Simulation summary

Within HSE, interstitial P in zinc-blende GeSi (ordered structure, +1 charge state) (remark: from a small supercell, whose images affect the defect strongly; rough, as an atom is too loosely held to be harmonic) is found to have a stretching force constant between P and Si (the 3 nearest Si) of 4.1 eV/Å² and a stretching force constant between P and Ge (the 3 nearest Ge) of 4.1 eV/Å².